diamond cubic elemental silicon, vacancy-antimony pair (VSi–SbSi), charge 0, spin 1/2, about Cs symmetry, nucleus: Si with 4 Si at 2.35 to 2.36 Å, 3.83 Å from the atom with the most spin, mean of 2 alike
functional: HSE06
remark: the ground state is unsure; the isotropic part lacks core polarization
isotropic ²⁹Si hyperfine coupling a: -26.1 MHz
axial ²⁹Si hyperfine coupling b (A∥ = a + 2b): -4.61 MHz

4H-carborundum, oxygen-aluminum pair (O_i–Al_Si), 4H polytype, charge 0, spin 1/2, on the quasi-cubic site of Si, about Cs symmetry, nucleus: Si with 4 C at 1.87 to 1.89 Å, 4.48 Å from the atom with the most spin, mean of 2 alike
functional: PBEsol on HSE06 geometries
remark: the isotropic part lacks core polarization
isotropic ²⁹Si hyperfine coupling a: -12.1 MHz
axial ²⁹Si hyperfine coupling b (A∥ = a + 2b): -1.59 MHz

beta-trisilicon tetranitride, carbon in an interstitial position (C_i), charge +1, spin 1/2, about C1 symmetry, nucleus: Si with 4 N at 1.70 to 1.73 Å, 2.54 Å from the atom with the most spin
functional: PBEsol on HSE06 geometries
remark: the isotropic part lacks core polarization
isotropic ²⁹Si hyperfine coupling a: -82.2 MHz
axial ²⁹Si hyperfine coupling b (A∥ = a + 2b): -5.31 MHz

alpha-quartz SiO2 (P3221), P on Si's site next to a vacancy of O, charge 0, spin 1/2, about C1 symmetry, nucleus: Si with 3 O at 1.64 Å, with the most spin
functional: DD-PBE0 on HSE06 geometries
remark: the isotropic part lacks core polarization
isotropic ²⁹Si hyperfine coupling a: -1009 MHz
axial ²⁹Si hyperfine coupling b (A∥ = a + 2b): -42.4 MHz